Computed values

crystal, symmetry, functional, result
tetragonal C₃H₆N₂O, I4₁/a, r2SCAN + spin-orbit coupling, valence spin splitting 0.00 meV; valence spin splitting coefficient α 0.00 eV Å; conduction spin splitting 0.00 meV; conduction spin splitting coefficient α 0.00 eV Å
trigonal F₉PbTl₃Zn₂, P-3m1, r2SCAN + spin-orbit coupling, valence spin splitting 0.00 meV; valence spin splitting coefficient α 0.00 eV Å; conduction spin splitting 0.00 meV; conduction spin splitting coefficient α 0.00 eV Å
monoclinic Br₂Cl₂Na₂Sr, C2/m, r2SCAN + spin-orbit coupling, valence spin splitting 0.00 meV; valence spin splitting coefficient α 0.00 eV Å; conduction spin splitting 0.00 meV; conduction spin splitting coefficient α 0.00 eV Å
CoC34O4, R-3m, r2SCAN + spin-orbit coupling, valence spin splitting 0.00 meV; valence spin splitting coefficient α 0.00 eV Å; conduction spin splitting 0.00 meV; conduction spin splitting coefficient α 0.00 eV Å
monoclinic AlFrP₂S₇, C2, r2SCAN + spin-orbit coupling, valence spin splitting 5 meV; valence spin splitting coefficient α 0.09 eV Å; conduction spin splitting 8 meV
triclinic C₁₆H₂₀F₁₂O₄, P-1, r2SCAN + spin-orbit coupling, valence spin splitting 0.00 meV; valence spin splitting coefficient α 0.00 eV Å; conduction spin splitting 0.00 meV; conduction spin splitting coefficient α 0.00 eV Å
triclinic C₁₂H₁₀O₂, P-1, r2SCAN + spin-orbit coupling, valence spin splitting 0.00 meV; valence spin splitting coefficient α 0.00 eV Å; conduction spin splitting 0.00 meV; conduction spin splitting coefficient α 0.00 eV Å
monoclinic Ac₂MgO₆Sn, P2₁/c, r2SCAN + spin-orbit coupling, valence spin splitting 0.00 meV; valence spin splitting coefficient α 0.00 eV Å; conduction spin splitting 0.00 meV; conduction spin splitting coefficient α 0.00 eV Å
monoclinic B₃O₆Sb, C2, r2SCAN + spin-orbit coupling, valence spin splitting 10 meV; valence spin splitting coefficient α 0.12 eV Å; conduction spin splitting 17 meV; conduction spin splitting coefficient α 0.22 eV Å
orthorhombic Ag₂CsI₃, Pnma, r2SCAN + spin-orbit coupling, valence spin splitting 0.00 meV; valence spin splitting coefficient α 0.00 eV Å; conduction spin splitting 0.00 meV; conduction spin splitting coefficient α 0.00 eV Å
triclinic C₁₆H₁₀Cu₃N₇S₃, P1, r2SCAN + spin-orbit coupling, valence spin splitting 3 meV; valence spin splitting coefficient α 0.08 eV Å; conduction spin splitting 0.00 meV
monoclinic niobium tetrachloride, C2/m, r2SCAN + spin-orbit coupling, valence spin splitting 0.00 meV; valence spin splitting coefficient α 0.00 eV Å; conduction spin splitting 0.00 meV; conduction spin splitting coefficient α 0.00 eV Å
tetragonal Ba₄BiOP, I4mm, r2SCAN + spin-orbit coupling, valence spin splitting 0.00 meV; conduction spin splitting 0.00 meV; conduction spin splitting coefficient α 0.07 eV Å
ZrSeS, P63mc, r2SCAN + spin-orbit coupling, valence spin splitting 0.00 meV; conduction spin splitting 0.00 meV
Rb2Sc2HfTe6, C2/m, r2SCAN + spin-orbit coupling, valence spin splitting 0.00 meV; valence spin splitting coefficient α 0.00 eV Å; conduction spin splitting 0.00 meV; conduction spin splitting coefficient α 0.00 eV Å
orthorhombic LaMoN₃, Ama2, r2SCAN + spin-orbit coupling, valence spin splitting 15 meV; conduction spin splitting 0.00 meV
rhombohedral BiS₃Sc, R3c, r2SCAN + spin-orbit coupling, valence spin splitting 33 meV; conduction spin splitting 350 meV; conduction spin splitting coefficient α 1.3 eV Å
tetragonal lithium chlorite, P4₂/ncm, r2SCAN + spin-orbit coupling, valence spin splitting 0.00 meV; valence spin splitting coefficient α 0.00 eV Å; conduction spin splitting 0.00 meV; conduction spin splitting coefficient α 0.00 eV Å
monoclinic potassium hexachloroniobate(V), C2/c, r2SCAN + spin-orbit coupling, valence spin splitting 0.00 meV; valence spin splitting coefficient α 0.00 eV Å; conduction spin splitting 0.00 meV; conduction spin splitting coefficient α 0.00 eV Å
tetragonal CeF₅KOTl₂, I4mm, r2SCAN + spin-orbit coupling, valence spin splitting 0.00 meV; conduction spin splitting 13 meV
C30H46, P-1, r2SCAN + spin-orbit coupling, valence spin splitting 0.00 meV; valence spin splitting coefficient α 0.00 eV Å; conduction spin splitting 0.00 meV; conduction spin splitting coefficient α 0.00 eV Å
tetragonal silver metaborate, I-42d, r2SCAN + spin-orbit coupling, valence spin splitting 94 meV; conduction spin splitting 0.00 meV
tetragonal As₂CdCeO₈, I-4m2, r2SCAN + spin-orbit coupling, valence spin splitting 0.00 meV; conduction spin splitting 25 meV
monoclinic BiCa₂O₆Sc, P2₁/c, r2SCAN + spin-orbit coupling, valence spin splitting 0.00 meV; valence spin splitting coefficient α 0.00 eV Å; conduction spin splitting 0.00 meV; conduction spin splitting coefficient α 0.00 eV Å